DFT results

formula, symmetry, system, theory, remark, result
V2MoO6, P42/mnm, "(001) surface, 8.2 Å film", v2-sregTM, -, work function 4.33 eV
InScTe2(11-20) surface, "R-3m, rhombohedral", 10.4 Å film, HSE06, doubtful: it includes the strain energy of another functional's geometry, surface energy 0.44 J/m²
Mg5Zn3, C2/m, "Ga substituting for Zn (next to 8 Mg and 4 Zn), 1 in 12", PBEsol, -, density of states within about 0.4 eV of the Fermi level 0.327 states/eV per atom
Ga4NP2As, "P-4m2, tetragonal", "Sn_P, 1 in 8", LDA, doubtful: it includes the strain energy of another functional's geometry, substitution energy 2.05 eV